- zirconium titanium nitride Zr₂TiN₂ (space group #12): PBEsol bulk modulus K 205 GPa
- SnSeS, sheet: PBEsol ionization energy 6.1 eV
- ordered TaW₀.₅Mo₀.₅P₂ (space group #187): PBEsol formation energy per atom -0.8 eV atom⁻¹
- zinc nitride ZnN₆ (space group #5), P at the Zn position (P_Zn), P doping level: 12.5%: PBEsol (remark: doubtful: the cell isn't fully relaxed) computed widest band gap in the vicinity of the Fermi level 1.410 eV, computed E_gap (HOMO-LUMO) 0.450 eV
- intermetallic Ni₃In₇ (space group #229), Pb at the In position (Pb_In) (4-fold site), substituted fraction x = 1/28: optB88-vdW (remark: doubtful: it includes the strain energy of another functional's geometry) substitution energy 0.4 eV
- MgCd₅S₂Se₄ (space group #146), As at the Se position (As_Se) (next to 3 Cd and 1 Mg), substituted fraction x = 1/8: LDA (remark: doubtful: the moment doesn't fit the electron count, so bands are partly filled on this k-mesh) total magnetization of the cell 0.778 μB, maximum spin magnetic moment on a single atom 0.370 μB
- CuInSTe (space group #9), (010) slab, 8.2 Å slab: PBEsol electron affinity 4.1 eV
- intermetallic HfAuAl (space group #194): r2SCAN DOS within ~0.2 eV of EF 0.615 states/eV per atom
- scandium ruthenium phosphide ScRu₂P₂ (space group #139), (100) slab, 4.0 Å slab: PBEsol γ_surf 2.1 J m⁻²
- ScZrBi (space group I4/mmm): WC DOS within ~0.4 eV of EF 0.977 states/eV per atom
- Cd3HgZn2S6 (space group P3m1), N substituting for S (site 5 of 6), 1 in 18: r2SCAN substitution energy 4.0 eV
- intermetallic V₂MoMn (space group #225), (110) slab, 4.2 Å slab: optB86b-vdW (remark: doubtful: it includes the strain energy of another functional's geometry) γ_surf 3.1 J m⁻²
- Zr3Ta2C5 (space group C2/m), (100) surface, 4.7 Å film: r2SCAN DOS within ~0.2 eV of EF 0.891 states/eV per atom
- intermetallic RuRh₄Al₅ (space group #123), (110) slab, 8.4 Å slab: r2SCAN DOS within ~0.2 eV of EF 0.475 states/eV per atom
- Zn2SiF8 (space group C2/m), S substituting for F (2-fold site), 1 in 24: DD-RSH-CAM (remark: doubtful) computed widest band gap in the vicinity of the Fermi level 6.262 eV
- L12 Pd₃Sn, Si at the Sn position (Si_Sn), substituted fraction x = 1/8: MS1 (remark: doubtful: it includes the strain energy of another functional's geometry) substitution energy 0.7 eV
- calcium silver phosphide CaAg₄P₂ (space group #136): r2SCAN unit-cell edge length a 7.922 Å, c-axis length 4.164 Å
- gold tin antimonide AuSn₄Sb (space group #15), (001) slab, 11.8 Å slab: PET-OMAD-S (machine-learned potential) γ_surf 0.4 J m⁻²
- intermetallic VSn₂ (space group #181): PET-OMat-S (machine-learned potential) formation energy per atom 0.2 eV atom⁻¹
- Pt5CuP (space group P4/mmm), neutral N interstitial, 28-atom cell: PBEsol DOS within ~0.4 eV of EF 0.602 states/eV per atom
- rubidium sodium iridium bromide Rb₂NaIrBr₆ (space group #164), (10-10) slab, 12.7 Å slab: HSE06 computed lowest direct band-gap energy E_dir 3.350 eV
- intermetallic MgZr₂ (space group #12), (10-11) slab, 8.2 Å slab: MGGAC DOS within ~0.2 eV of EF 1.142 states/eV per atom
- ordered In₀.₁Ga₀.₅Al₀.₄P₀.₆Sb₀.₄ (space group #8): PBEsol average volume per atom 24 Å^3/atom
- Ca2Au3Bi (space group P6/mmm), Na substituting for Ca (next to 12 Au and 2 Ca), 1 in 12: r2SCAN substitution energy 1.8 eV
- LaPdGeP (space group #129), (100) slab, 6.2 Å slab: r2SCAN computed Eg 0.0 eV
- lithium lanthanum iron oxide LiLa₂FeO₆ (space group #148), neutral native O interstitial (Oᵢ), 40 atoms per supercell: LDA+U (remark: not the ground state) total magnetization of the cell 12 μB, maximum spin magnetic moment on a single atom 2.902 μB
- intermetallic Pt₈Pd (space group #139), (110) slab, 17.6 Å slab: HSEsol DOS within ~0.2 eV of EF 1.226 states/eV per atom
- intermetallic PdNi₇ (space group #166): PET-OMat-S (machine-learned potential) bulk modulus K 198 GPa
- intermetallic PtRh₃Ni₂Al₆ (space group #107): r2SCAN crystal density 8.375 g/cm^3, average nearest-neighbor distance 2.527 Å, unit-cell edge length a 4.130 Å, c-axis length 18.21 Å, Rh–neighbour distance averaged over the 14 closest atoms 2.748 Å, Pt–neighbour distance averaged over the 14 closest atoms 2.774 Å
- Na5H4F (space group C2/m), (110) surface, 9.5 Å film: LDA electron affinity 1.6 eV
- zirconium cobalt phosphide ZrCo₂P₂ (space group #139), (100) slab, 3.7 Å slab: MACE-MPA-0 (machine-learned potential) γ_surf 1.7 J m⁻²
- orthorhombic RuB₂: PBEsol+DMFT maximum dynamically screened moment of a d shell in the paramagnetic state 0.034 μB, max. d-shell μ_inst 1.503 μB